First-principles data

As1 N3 Sc4 (Pm-3m, #221) was studied in HSE06 (remark: doubtful: it includes the strain energy of another functional's geometry), where its mixing enthalpy with respect to Fm-3m ScN and Fm-3m ScAs equals 525.4 meV atom⁻¹.
Within r2SCAN, As3 N1 Sc4 (Pm-3m, #221) (remark: doubtful: the cell and its end members may not have kept one structure) is found to have a mixing enthalpy with respect to Fm-3m ScN and Fm-3m ScAs of 368.1 meV atom⁻¹.
As1 N1 Sc2 (P4/mmm, #123) was studied in PET-OMAD-S (machine-learned potential) (remark: doubtful: the cell and its end members may not have kept one structure), where its mixing enthalpy with respect to Fm-3m ScN and Fm-3m ScAs equals 553.4 meV atom⁻¹.